Crystal	System	Method	Remark	Result
gas-phase reaction HN(CH3)2 + SiF(OSiH3)3 → HF + Si(OSiH3)3(N(CH3)2)	second reactant: a molecular model of a fluoride; surface modeled: silica	transition-state theory with Eckart tunneling on ωB97M-V//ωB97X-D3(BJ)	not checked against measurements	log10 of the rate constant in cm³ molecule⁻¹ s⁻¹ (100 °C, high-pressure limit) -24.3; log10 of the rate constant in cm³ molecule⁻¹ s⁻¹ (200 °C, high-pressure limit) -22.5; log10 of the rate constant in cm³ molecule⁻¹ s⁻¹ (300 °C, high-pressure limit) -21.3; log10 of the rate constant in cm³ molecule⁻¹ s⁻¹ (400 °C, high-pressure limit) -20.4
short-circuited Ta(110)/wurtzite GaN(0001)/Ta(110) capacitor	8 cation planes thick, bcc Ta strained to fit the film, single domain, planes counted from the interface that the polarization points away from	r2SCAN+rVV10	not checked against measurements; an interface reacted	out-of-plane polar cation-anion offset in cation plane 1 1.66 Å; out-of-plane polar cation-anion offset in cation plane 2 0.65 Å; out-of-plane polar cation-anion offset in cation plane 3 0.65 Å; out-of-plane polar cation-anion offset in cation plane 4 0.66 Å; out-of-plane polar cation-anion offset in cation plane 5 0.66 Å; out-of-plane polar cation-anion offset in cation plane 6 0.66 Å
otherwise H-terminated Si(001)-(2×1) with nonrebonded SB steps	reaction SiH3Cl(g) → SiH3* + Cl* (dissociative adsorption) at two neighbouring atoms of a step's edge (bare Si and bare Si), 4.73 nm² slab cell	transition-state theory on HSE06-D3(BJ)//r2SCAN+rVV10	r2SCAN+rVV10 missed its lab check on barriers; a spin crossing wasn't calculated	log10 of the rate of crossing the barrier in s⁻¹ (from the gas at 1 Torr, per free site, 400 °C) 2.6; log10 of the rate of crossing the barrier in s⁻¹ (from the gas at 1 Torr, per free site, 600 °C) 2.4; log10 of the rate of crossing the barrier in s⁻¹ (from the gas at 1 Torr, per free site, 800 °C) 2.4; log10 of the rate of crossing the barrier in s⁻¹ (from the gas at 1 Torr, per free site, 1000 °C) 2.4; log10 of the rate constant of crossing the barrier in s⁻¹ (from the adsorbed state, 400 °C) 9.8; log10 of the rate constant of crossing the barrier in s⁻¹ (from the adsorbed state, 600 °C) 10.2
amorphous In-Ga-Zn oxide (In:Ga:Zn = 1:2:1)	O atom (bonded to 1 Ga and 2 Zn; 3.64 Å from the defect) at an O vacancy (charge 0; the missing O was bonded to 1 In, 2 Ga and 1 Zn; nearest metals In at 1.4 Å, Ga at 1.8 Å, Zn at 2.5 Å, Ga at 2.5 Å and Ga at 3.5 Å)	DFT (r2SCAN)	not checked against measurements; a learned potential made the glass; with the core hole its sign may differ	initial-state O 1s binding-energy shift (relative to its element's mean in the defect-free film) 0.13 eV; initial-state O 1s binding-energy shift (relative to the same atom without the defect) 0.25 eV
clean Cu(111) surface	tricarbonyl(trimethylenemethane)ruthenium adsorbed on a full inhibitor layer of hexafluoroacetylacetone (enol) (bound by Hhfac → C5HO2F6* + ½ H2; 2.7 per nm²), less one molecule per cell,, 1.48 nm² periodic slab, gas held at 10 Pa	transition-state theory on optB88-vdW//r2SCAN+rVV10	not checked against measurements; the inhibitors move aside, over an unknown barrier; with estimated vibrations	log10 of the equilibrium fractional coverage by the intact molecule, ignoring reactions (250 °C) -6.2
metal-insulator-metal stack of monoclinic (010) HfO2 with (001) TiN electrodes	Ti atom (bonded to 5 N at 1.99 to 2.14 Å and 1 F at 2.16 Å; bonded to the added F; in the electrode's outer plane) at interstitial F (2.0 Å into the monoclinic HfO2(010) from the electrode's outer plane) in a stack	LAK ΔSCF on r2SCAN geometries	atoms' shifts narrowly missed their lab check; one small model of the interface; the stack has a lower, rebuilt form; includes a wider rearrangement of the stack; atoms move off their sites	core-level Ti 2p3/2 binding energy (from the Fermi level, calibrated to one measured line) 455.00 eV; core-level Ti 2p binding-energy shift (relative to the mean line inside the electrode without the defect) 0.03 eV
Mo at the Rh/α-Al2O3 coincidence phase boundary, (111) plane of Rh against the Al-terminated (0001) plane of α-Al2O3	one solute per 0.75 nm² of interface, lattice-matched at 3:1 surface cells with a 30° twist, mismatch strain of -2.2% and -2.2% taken up by Al2O3	RPBE	the same calculation in r2SCAN missed its lab check; an idealized interface, with no sites tried inside the Al2O3; the cell's two interfaces act on each other across the thin layer	Rice-Wang change in the work of separation per solute atom (negative if embrittling) (solute on the Rh fracture surface) -0.05 eV
gas-phase dissociative ionization e⁻ + BMe(OMe)2 → B(OMe)2 + CH3⁺ + 2 e⁻	-	ωB97M-V//ωB97X-D3(BJ)	not checked against measurements	thermochemical threshold energy at 0 K 14.33 eV